Calculated properties

At the ωB97M-V//ωB97X-D3(BJ) level, the gas-phase dissociation BMe2Cl⁻ → BMe2 + Cl⁻ (remark: not checked against measurements; the ion is at best metastable) shows a ΔE_diss(0 K) of 1.36 eV.
At the HSE06 ΔSCF on r2SCAN geometries level, an O atom (neighbours Ga at 1.83 Å (which has 4 O), Ga at 1.87 Å (4 O), In at 2.16 Å (5 O); 2.41 Å from the defect) at an O vacancy (charge +2; the missing O was bonded to 3 In and 1 Ga; nearest metals In at 2.2 Å, In at 2.3 Å, Ga at 2.3 Å, In at 2.7 Å and In at 3.4 Å) in amorphous InGaZnO4 (cooled at 270 K/ps) (remark: not checked against measurements; a learned potential made the glass; the structure isn't a minimum in HSE06; without the cell's charged background, about 0.2 eV higher per unit of positive charge) shows an oxygen 1s core-level binding energy minus its mean value in the film without defects of 1.44 eV.
According to r2SCAN+rVV10, the reaction O-AlMe(OiPr)* + O3 → O-Al(OiPr)(OOOMe)* (oxidant's insertion; following O-H* + AlMe2(OiPr) → O-AlMe(OiPr)* + CH4; the grafted Al is bonded to one O and one OH of the surface) on hydroxylated (0001) surface of α-Al2O3 with a bridging OH density of 15.3 nm⁻² (1.37 nm² simulation cell) has an Al-O bond length of the newly formed bond in the product of 1.86 Å and a C-O bond length of the newly formed bond in the product of 1.43 Å.
According to rev-vdW-DF2, the surface reaction Ir(CH2CHCH2)* + O* ⟶ Ir(CH2CCH2)* + OH* on the Ir(111) slab has a carbon-hydrogen distance in the activated complex (bond being broken) of 1.33 Å, a dTS(H-O), forming bond of 1.33 Å, an imaginary frequency of the transition state (magnitude, rigid slab) of 1385 cm⁻¹, a net Bader charge on the adsorbate in the activated complex of -0.70 e and a zero-point energy correction to the forward activation energy of -0.20 eV.
At the B2GP-PLYP-D3(BJ)//ωB97X-D3(BJ) level, the gas-phase ion-pair process e⁻ + SiH2(OH) → SiH2⁺ + OH⁻ + e⁻ (remark: not checked against measurements) shows a 0 K thermochemical limit for the reaction of 11.46 eV.
According to CCSD(T)//ωB97X-D3(BJ), the gas-phase electron-impact dissociative ionization MnOCl2 + e⁻ → Cl⁺ + MnOCl + 2e⁻ (remark: not checked against measurements; some of this molecule's thresholds have a large triples correction; spin-contaminated) has a 0 K thermochemical limit for the reaction of 15.84 eV.
At the rev-vdW-DF2 level, the surface reaction BN(ads) → B(ads) + N(ads) on Rh(211) shows a boron-nitrogen distance in the activated complex (bond being broken) of 2.08 Å, an imaginary frequency of the transition state (magnitude, rigid slab) of 109 cm⁻¹, a net Bader charge on the adsorbate in the activated complex of -0.27 e and a zero-point energy correction to the forward activation energy of -0.03 eV.
According to HSE06 on r2SCAN geometries, an In atom (neighbours O at 2.16, 2.17, 2.18, 2.20 and 2.31 Å; nearest metal Ga at 2.97 Å; 2.13 Å from the defect) at an O vacancy (charge +1; the missing O was bonded to 1 In, 1 Ga and 2 Zn; nearest metals Ga at 1.6 Å, In at 2.1 Å, Zn at 2.2 Å, Zn at 2.9 Å and Zn at 2.9 Å) in amorphous 5:1:6 indium-gallium-zinc oxide (remark: not checked against measurements; a learned potential made the glass; it may ionize in a larger cell; this method's Ga and In couplings were 30 to 70% too small in two measured radicals; the isotropic part lacks core polarization; this form is never the stable one in HSE06) has a ¹¹⁵In isotropic hyperfine coupling constant of 1481 MHz, a principal value of A(¹¹⁵In) with the smallest magnitude of 1423 MHz, an A_mid(¹¹⁵In) (hyperfine principal value of intermediate magnitude) of 1423 MHz and a principal hyperfine parameter Aii of ¹¹⁵In (largest in magnitude) of 1597 MHz.